Simulation summary

## CrVI2Br2 (C2/c)
r2SCAN+U+rVV10 results
enthalpy of formation: -0.86 eV/atom

## ThSiCl (P-3m1)
optB86b-vdW results
theoretical density: 6.62 g/cm^3
DOS(E_F): 0.293 per eV per atom

## fergusonite CeNbO4
r2SCAN results
modulus of rigidity: 48 GPa
elastic modulus: 126 GPa

## Sc2CrTaN4 (P63/mmc)
r2SCAN results
enthalpy of formation: -1.71 eV/atom